Simulation summary

We ran r2SCAN+rVV10 on tetrakis(ethylmethylamido)hafnium adsorbed on a full inhibitor layer of butanethiol (bound by BuSH → C4H9* + S* + ½ H2; 2.7 per nm²) on bare (110) face of tungsten (1.48 nm² supercell) (remark: not checked against measurements) and found that its E$_{ads}$ of the molecule (negative = bound) is -1.10 eV.
When bis(cyclopentadienyl)ruthenium adsorbed on OH-terminated amorphous Ta$_{2}$O$_{5}$ (4.7 OH nm⁻²) (1.27 nm² supercell) is calculated with HSE06-D3(BJ)//r2SCAN+rVV10 (remark: not checked against measurements; one patch of a glass that a learned potential made; the slab has a lower form), the E$_{ads}$ of the molecule (negative = bound) is -1.32 eV.
When tetraisopropoxohafnium adsorbed on clean TiN(100) surface (1.78 nm² supercell) is calculated with r2SCAN+rVV10 (remark: not checked against measurements), the E$_{ads}$ of the molecule (negative = bound) is -4.10 eV.
When WF6 adsorbed on non-crystalline Si$_{3}$N$_{4}$ with 4.3 surface NH$_{2}$ and 4.3 surface NH per square nanometer (1.16 nm² supercell) is calculated with rev-vdW-DF2//r2SCAN+rVV10 (remark: not checked against measurements; one patch of a glass that a learned potential made; the adsorbed molecule has a nearly broken bond; the slab has a lower form), the E$_{ads}$ of the molecule (negative = bound) is -1.05 eV.
When MoCl5 adsorbed on a full inhibitor layer of pivalic acid (bound by tBuCOOH + OH* → C5H9O2* + H2O; 3.6 per nm²), less one molecule per cell, on OH-terminated amorphous Al$_{2}$O$_{3}$ (7.2 OH nm⁻²) (1.11 nm² supercell) is calculated with optB88-vdW//r2SCAN+rVV10 (remark: not checked against measurements; one patch of a glass that a learned potential made; the slab has a lower form), the E$_{ads}$ of the molecule (negative = bound) is -1.02 eV.
When (cyclopentadienyl)tris(dimethylamido)hafnium adsorbed on a full inhibitor layer of ethanol (bound by EtOH → C2H5O* + ½ H2; 4.7 per nm²), less one molecule per cell, on bare (111) face of copper (1.48 nm² supercell) is calculated with rev-vdW-DF2//r2SCAN+rVV10 (remark: not checked against measurements; the inhibitors move aside, over an unknown barrier), the E$_{ads}$ of the molecule (negative = bound) is -0.70 eV.
When Si3H8 adsorbed on OH-terminated amorphous SiO$_{2}$ (4.1 OH nm⁻²) (1.45 nm² supercell) is calculated with r2SCAN+rVV10 (remark: not checked against measurements; one patch of a glass that a learned potential made; the slab has a lower form), the E$_{ads}$ of the molecule (negative = bound) is -0.65 eV.
We ran r2SCAN+rVV10 on MoO2Br2 adsorbed on bare (111) face of platinum (1.07 nm² supercell) (remark: its electronic state is in doubt; the adsorbed molecule has a nearly broken bond) and found that its E$_{ads}$ of the molecule (negative = bound) is -2.11 eV.